First-principles data

| compound | space group | case | method | isotropic ¹³C hyperfine coupling constant [MHz] | dipolar part of the ¹³C hyperfine interaction, (A∥ − A_iso)/2 [MHz] | net spin within the atom's Voronoi cell [electrons] |
|---|---|---|---|---|---|---|
| 4H-SiC | P63mc | Be on Si's site, 4H polytype, charge 0, spin 1, on the hexagonal site of Si, about Cs symmetry, nucleus: C with 1 Be at 1.85 Å and 3 Si at 1.86 to 1.88 Å, 3.14 Å from the atom with the most spin | PBEsol on HSE06 geometries | 9.53 | 6.31 | 0.167 |
| C | Fd3̄m | substitutional Mn atom, charge 0, spin 1/2, about D2d symmetry, nucleus: C with 4 C at 1.51 to 1.55 Å, 2.55 Å from the atom with the most spin, mean of 4 alike | PBEsol on HSE06 geometries | 27.0 | 2.55 | 0.016 |